First-principles data

Calculations on Co on Ga's site in wurtzite GaN (P63mc) (charge +1, spin 5/2, about C3v symmetry, nucleus: Ga with 4 N at 1.94 to 1.95 Å, 4.51 Å from the atom with the most spin, mean of 3 alike) with DFT-HSE06 (remark: the isotropic part lacks core polarization) yield a gallium-69 hyperfine parameter along the principal axis of weakest coupling of -0.40 MHz, a ⁶⁹Ga principal hyperfine coupling constant (second largest in magnitude) of -0.90 MHz and a gallium-69 hyperfine parameter along the principal axis of strongest coupling of -0.94 MHz.